r2SCAN+rVV10 gives the reaction Al(acac)* + F* + Hacac(g) → Al(acac)2* + HF(g) at the added Al atom (originally bonded to 5 F) on α-AlF3(01-12) carrying one AlF3 adspecies (1.92 nm² surface cell) (remark: not checked against measurements; a state may be metastable) a reaction energy of the ligand uptake step of -0.58 eV.
HSE06-D3(BJ)//r2SCAN+rVV10 gives the reaction Hf* + F* + Si(CH3)3(OCH3)(g) → Hf(OCH3)* + SiF(CH3)3(g) at a top Hf atom (originally bonded to already come out onto the surface, 6.3 Å from its site, and has 6 F) on F-covered monoclinic HfO2(-111), 18.3 F atoms/nm² (on a reconstructed surface, cell area 1.31 nm²) (remark: not checked against measurements; includes a rearrangement of the surface; the surface has many rebuilt forms, and lower ones may exist; the surface is metastable, as it has a lower form) a reaction energy of the ligand uptake step of -0.44 eV.
rev-vdW-DF2//r2SCAN+rVV10 predicts that the reaction Al(OCH3)* + F* + Si(CH3)3(OCH3)(g) → Al(OCH3)2* + SiF(CH3)3(g) at a top Al atom (originally bonded to 3 O and 3 F) on fluorinated α-Al2O3(0001), θ(F) = 15.3 nm⁻² (1.37 nm² surface cell) (remark: not checked against measurements; a state may be metastable) has a reaction energy of the ligand uptake step of -0.23 eV.